LiYBr₄ (P2/m, no. 10), [010] axis strained uniaxially by +1%; HSE06+D3; longest distance from Y to its first shell of neighbours: 2.826 Å; mean transverse strain: -0.284 %
Fe₅CoRh₂ (P4/mmm, no. 123); DFT-PBEsol; energy relative to the I4/mmm order: -6.200 meV/atom; Poisson's ratio (Hill average): 0.305; longitudinal speed of sound in a polycrystal: 6.106 km/s; transverse speed of sound in a polycrystal: 3.236 km/s; elastic Debye temperature: 468.6 K
VMoCu₁₄ (Imm2, no. 44); DFT-PBEsol; magnetic moment: 0.12 μB/atom
YAg₂Ga₂ (I4/mmm, no. 139), in the YAg₂Si₂ lattice; SCAN+rVV10; density of states within about 0.2 eV of the Fermi level: 0.485 states/eV per atom
Ru₄SiGe (Pmc2₁, no. 26); MACE-MPA-0 (machine-learned potential); shear modulus (Hill average): 98.90 GPa; Young's modulus (Hill average): 266.8 GPa; Poisson's ratio (Hill average): 0.349; longitudinal speed of sound in a polycrystal: 6.438 km/s; transverse speed of sound in a polycrystal: 3.104 km/s; elastic Debye temperature: 435.0 K
TiBiO3 (Pm-3m); SevenNet-0 (machine-learned potential); volume: 12.5 Å³/atom
Y₄CoNi₃Ga₈ (Cm, no. 8); DFT (LDA); density of states within about 0.4 eV of the Fermi level: 0.531 states/eV per atom
AlB₃As₄ (R3m, no. 160); MACE-MPA-0 (machine-learned potential); volume: 15.8 Å³/atom